Calculated properties

* LiIrTl2H6 in P-3m1: r2SCAN average atomic basin volume of lithium from Bader analysis 3.5 Å^3, average atomic basin volume of iridium from Bader analysis 19.0 Å^3, average atomic basin volume of thallium from Bader analysis 30.7 Å^3, average atomic basin volume of hydrogen from Bader analysis 8.3 Å^3
* Hf5Co6Al in Immm: r2SCAN average atomic basin volume of hafnium from Bader analysis 13.6 Å^3, average atomic basin volume of cobalt from Bader analysis 17.3 Å^3, average atomic basin volume of aluminum from Bader analysis 10.7 Å^3
* MgNiIn in P21/m: r2SCAN average atomic basin volume of magnesium from Bader analysis 7.6 Å^3, average atomic basin volume of nickel from Bader analysis 22.9 Å^3, average atomic basin volume of indium from Bader analysis 26.4 Å^3
* ScFe4Ge2 in P42/mnm: r2SCAN average atomic basin volume of scandium from Bader analysis 11.3 Å^3, average atomic basin volume of iron from Bader analysis 12.6 Å^3, average atomic basin volume of germanium from Bader analysis 18.8 Å^3
* Ca2Rh2Sn in Immm: r2SCAN average atomic basin volume of calcium from Bader analysis 14.2 Å^3, average atomic basin volume of rhodium from Bader analysis 27.5 Å^3, average atomic basin volume of tin from Bader analysis 26.6 Å^3
* HfTa2Mo in Immm: r2SCAN average atomic basin volume of hafnium from Bader analysis 15.0 Å^3, average atomic basin volume of tantalum from Bader analysis 19.0 Å^3, average atomic basin volume of molybdenum from Bader analysis 20.1 Å^3
* VMo2 in C2/m: r2SCAN average atomic basin volume of vanadium from Bader analysis 10.9 Å^3, average atomic basin volume of molybdenum from Bader analysis 16.7 Å^3
* Tl3Sr2PaSe6 in C2/m: r²SCAN+rVV10 average atomic basin volume of thallium from Bader analysis 32.0 Å^3, average atomic basin volume of strontium from Bader analysis 19.6 Å^3, average atomic basin volume of protactinium from Bader analysis 20.2 Å^3, average atomic basin volume of selenium from Bader analysis 36.0 Å^3
* lead sesquioxide in R-3c: r2SCAN average atomic basin volume of lead from Bader analysis 17.2 Å^3, average atomic basin volume of oxygen from Bader analysis 13.6 Å^3
* TiZn5 in Cmmm: r2SCAN average atomic basin volume of titanium from Bader analysis 11.2 Å^3, average atomic basin volume of zinc from Bader analysis 15.1 Å^3
* Mn2CrTaO6 in R3: r²SCAN+U average atomic basin volume of manganese from Bader analysis 10.2 Å^3, average atomic basin volume of chromium from Bader analysis 7.7 Å^3, average atomic basin volume of tantalum from Bader analysis 8.9 Å^3, average atomic basin volume of oxygen from Bader analysis 12.1 Å^3
* YMnSi2 in P21/m: r2SCAN average atomic basin volume of yttrium from Bader analysis 15.7 Å^3, average atomic basin volume of manganese from Bader analysis 13.7 Å^3, average atomic basin volume of silicon from Bader analysis 20.1 Å^3
* La5Cu2Ga3Al15 in I4mm: r2SCAN average atomic basin volume of lanthanum from Bader analysis 23.2 Å^3, average atomic basin volume of copper from Bader analysis 25.3 Å^3, average atomic basin volume of gallium from Bader analysis 28.2 Å^3, average atomic basin volume of aluminum from Bader analysis 17.0 Å^3
* Sc4RhCu3 in Pmmm: r2SCAN average atomic basin volume of scandium from Bader analysis 11.2 Å^3, average atomic basin volume of rhodium from Bader analysis 25.2 Å^3, average atomic basin volume of copper from Bader analysis 21.6 Å^3
* C14H18CuIN4S2 in C2/c: r²SCAN+rVV10 average atomic basin volume of nitrogen from Bader analysis 14.0 Å^3, average atomic basin volume of hydrogen from Bader analysis 6.4 Å^3, average atomic basin volume of copper from Bader analysis 15.3 Å^3, average atomic basin volume of carbon from Bader analysis 8.9 Å^3, average atomic basin volume of sulfur from Bader analysis 24.9 Å^3, average atomic basin volume of iodine from Bader analysis 52.3 Å^3
* SrMg4 in I4/m: r2SCAN average atomic basin volume of strontium from Bader analysis 23.0 Å^3, average atomic basin volume of magnesium from Bader analysis 29.3 Å^3